[LC-ωPBE-D3(BJ)/SMD//B3LYP-D4 with no outer waters] ligand substitution in water (C2O4²⁻ + [Rh(H2O)6]³⁺ ⇌ [Rh(C2O4)(H2O)4]⁺ + 2 H2O), ligand, in any protonation state: oxalate (remark: the same calculation in ωB97M-V/SMD missed its lab check; the method's mean absolute error on like measurements is 10.4 log units): common logarithm of the equilibrium binding constant at 25 °C = 28.2
[rev-vdW-DF2//r2SCAN+rVV10] (OH + H)/Si0.5Ge0.5(100) (one Si–OH and one Ge–H per dimer, alternate sides of the row), etch step (*Ge)2(*GeH)Si(OH) + H2O(g) + H2O(g) → (*Ge)2Si(OH)2 + *GeH2 + H2O(g) (H2O breaking the Si-Ge dimer bond, with a second H2O as the proton's relay), at the Si that starts bonded to O at 1.66, Ge at 2.39, Ge at 2.39 and Ge at 2.46 Å, whose 2.46 Å bond breaks, 1.22 nm² cell (remark: r2SCAN+rVV10 missed its lab check on barriers; a higher saddle may lie on the way; one random arrangement of the alloy): reaction barrier measured from the adsorbed initial state = 1.04 eV, TS energy relative to isolated reactants = -0.24 eV, energy barrier for the back reaction from the adsorbed product complex = 0.89 eV